{"compound": "CeSi3N5", "space_group": "P212121, no. 19", "method": "r2SCAN meta-GGA", "N 2p orbital occupancy per atom": 4.5, "centroid of the occupied N 2p PDOS (E_VBM = 0) [eV]": -4.85}
{"compound": "TiNi5Ga2", "space_group": "I4/mmm, no. 139", "method": "r2SCAN meta-GGA", "Ti 3d orbital occupancy per atom": 2.9, "centre of gravity of the occupied Ti 3d states with respect to the Fermi energy [eV]": -2.75, "Ni 3d orbital occupancy per atom": 8.9, "centre of gravity of the occupied Ni 3d states with respect to the Fermi energy [eV]": -2.24, "Ga 4s orbital occupancy per atom": 1.1, "centre of gravity of the occupied Ga 4s states with respect to the Fermi energy [eV]": -7.93}
{"compound": "MnSeS", "space_group": "R3m, no. 160", "method": "r2SCAN+rVV10", "Mn 3d orbital occupancy per atom": 5.3, "centroid of the occupied Mn 3d PDOS (E_VBM = 0) [eV]": -3.78, "Se 4p orbital occupancy per atom": 4.4, "centroid of the occupied Se 4p PDOS (E_VBM = 0) [eV]": -3.35, "S 3p orbital occupancy per atom": 4.6, "centroid of the occupied S 3p PDOS (E_VBM = 0) [eV]": -3.50}
{"compound": "Cs4La3YO8", "space_group": "R-3m, no. 166", "method": "r2SCAN meta-GGA", "Cs 5p orbital occupancy per atom": 5.9, "centroid of the occupied Cs 5p PDOS (E_VBM = 0) [eV]": -8.02, "La 5d orbital occupancy per atom": 1.2, "centroid of the occupied La 5d PDOS (E_VBM = 0) [eV]": -1.48, "La 4f orbital occupancy per atom": 0.2, "centroid of the occupied La 4f PDOS (E_VBM = 0) [eV]": -0.62}
{"compound": "SrMg2Pd2Sn2", "space_group": "R-3m", "method": "r2SCAN meta-GGA", "Pd 4d orbital occupancy per atom": 9.5, "centre of gravity of the occupied Pd 4d states with respect to the Fermi energy [eV]": -2.95, "Sn 5s orbital occupancy per atom": 1.6, "centre of gravity of the occupied Sn 5s states with respect to the Fermi energy [eV]": -7.32, "Sn 5p orbital occupancy per atom": 3.6, "centre of gravity of the occupied Sn 5p states with respect to the Fermi energy [eV]": -2.22}
{"compound": "BaCu4F12", "space_group": "Im-3m, no. 229", "method": "r2SCAN meta-GGA", "Ba 5p orbital occupancy per atom": 5.9, "centre of gravity of the occupied Ba 5p states with respect to the Fermi energy [eV]": -10.18, "Cu 3d orbital occupancy per atom": 8.9, "centre of gravity of the occupied Cu 3d states with respect to the Fermi energy [eV]": -3.55, "F 2p orbital occupancy per atom": 5.7, "centre of gravity of the occupied F 2p states with respect to the Fermi energy [eV]": -3.72}
{"compound": "Ba3AlN3", "space_group": "P21/c, no. 14", "method": "r2SCAN meta-GGA", "Ba 5p orbital occupancy per atom": 5.9, "centroid of the occupied Ba 5p PDOS (E_VBM = 0) [eV]": -12.68, "Al 3p orbital occupancy per atom": 1.1, "centroid of the occupied Al 3p PDOS (E_VBM = 0) [eV]": -3.26, "N 2p orbital occupancy per atom": 4.7, "centroid of the occupied N 2p PDOS (E_VBM = 0) [eV]": -1.38}
{"compound": "C14H20N2O3", "space_group": "C2, no. 5", "method": "r2SCAN+rVV10", "C 2p orbital occupancy per atom": 2.8, "centroid of the occupied C 2p PDOS (E_VBM = 0) [eV]": -4.69, "H 1s orbital occupancy per atom": 0.7, "centroid of the occupied H 1s PDOS (E_VBM = 0) [eV]": -5.36, "O 2p orbital occupancy per atom": 4.6, "centroid of the occupied O 2p PDOS (E_VBM = 0) [eV]": -3.68}
{"compound": "CaLa3Sn12", "space_group": "P4/mmm, no. 123", "method": "r2SCAN meta-GGA", "Sn 5p orbital occupancy per atom": 2.5, "centre of gravity of the occupied Sn 5p states with respect to the Fermi energy [eV]": -2.83}
{"compound": "VCr2Ir5", "space_group": "Immm", "method": "r2SCAN meta-GGA", "V 3d orbital occupancy per atom": 3.8, "centre of gravity of the occupied V 3d states with respect to the Fermi energy [eV]": -2.40, "Cr 3d orbital occupancy per atom": 5.0, "centre of gravity of the occupied Cr 3d states with respect to the Fermi energy [eV]": -2.24, "Ir 5d orbital occupancy per atom": 7.9, "centre of gravity of the occupied Ir 5d states with respect to the Fermi energy [eV]": -3.57}
{"compound": "Ca5(PO4)3F", "space_group": "P63/m, no. 176", "method": "r2SCAN meta-GGA", "P 3p orbital occupancy per atom": 1.0, "centroid of the occupied P 3p PDOS (E_VBM = 0) [eV]": -4.64, "O 2p orbital occupancy per atom": 5.2, "centroid of the occupied O 2p PDOS (E_VBM = 0) [eV]": -2.32, "F 2p orbital occupancy per atom": 5.8, "centroid of the occupied F 2p PDOS (E_VBM = 0) [eV]": -2.69}
{"compound": "CeMoO4Cl", "space_group": "Pc, no. 7", "method": "r2SCAN+U", "Ce 5d orbital occupancy per atom": 1.1, "centroid of the occupied Ce 5d PDOS (E_VBM = 0) [eV]": -4.65, "Ce 4f orbital occupancy per atom": 1.2, "centroid of the occupied Ce 4f PDOS (E_VBM = 0) [eV]": -0.27, "Mo 4d orbital occupancy per atom": 3.3, "centroid of the occupied Mo 4d PDOS (E_VBM = 0) [eV]": -6.13}
{"compound": "Rb2ThCl8", "space_group": "C2/m, no. 12", "method": "r2SCAN+rVV10", "Rb 4p orbital occupancy per atom": 6.0, "centroid of the occupied Rb 4p PDOS (E_VBM = 0) [eV]": -8.81, "Th 6d orbital occupancy per atom": 2.0, "Th 5f orbital occupancy per atom": 0.6, "centroid of the occupied Th 5f PDOS (E_VBM = 0) [eV]": -1.07, "Cl 3p orbital occupancy per atom": 5.4}
{"compound": "SrCaAg2Zn2", "space_group": "P-3m1", "method": "r2SCAN meta-GGA", "Ag 4d orbital occupancy per atom": 9.9, "centre of gravity of the occupied Ag 4d states with respect to the Fermi energy [eV]": -5.12, "Zn 3d orbital occupancy per atom": 10, "centre of gravity of the occupied Zn 3d states with respect to the Fermi energy [eV]": -7.49}
{"compound": "Y2Pt3Si5", "space_group": "Ibam, no. 72", "method": "r2SCAN meta-GGA", "Y 4d orbital occupancy per atom": 2.2, "centre of gravity of the occupied Y 4d states with respect to the Fermi energy [eV]": -3.32, "Pt 5d orbital occupancy per atom": 8.9, "centre of gravity of the occupied Pt 5d states with respect to the Fermi energy [eV]": -5.09, "Si 3p orbital occupancy per atom": 2.9, "centre of gravity of the occupied Si 3p states with respect to the Fermi energy [eV]": -4.68}
{"compound": "C6H14Cl2N2O2Pt", "space_group": "Pc", "method": "r2SCAN+rVV10", "C 2p orbital occupancy per atom": 3.0, "centroid of the occupied C 2p PDOS (E_VBM = 0) [eV]": -4.98, "O 2p orbital occupancy per atom": 4.5, "centroid of the occupied O 2p PDOS (E_VBM = 0) [eV]": -5.14, "Cl 3p orbital occupancy per atom": 5.5, "centroid of the occupied Cl 3p PDOS (E_VBM = 0) [eV]": -2.29}